First-principles data

| formula | symmetry | method | mean distance between the barium site and the 6 closest atoms [Å] |
|---|---|---|---|
| Ba2IrO4 | P2/m, no. 10 | r²SCAN | 2.656 |
| Ba2HfZrSb4 | P2/m, no. 10 | r²SCAN | 3.452 |
| BaMg2Hg3O6 | C2/m, no. 12 | GGA-PBEsol | 2.629 |
| Ba2Ti2SnO8 | C2/m, no. 12 | HSE06 | 2.659 |